Simulation summary

formula, symmetry, system, method, result
SbBr3, "R-3, no. 148", "two-dimensional (2D) nanosheet, 2L", r²SCAN+D4, CBM depth below vacuum 3.9 eV
ZrSnGeSiO8, "I-4, no. 82", -, GGA-PBE, Zr2GeSiO8–Sn2GeSiO8 mixing energy (I-4 endmembers as reference) -7.420 meV atom⁻¹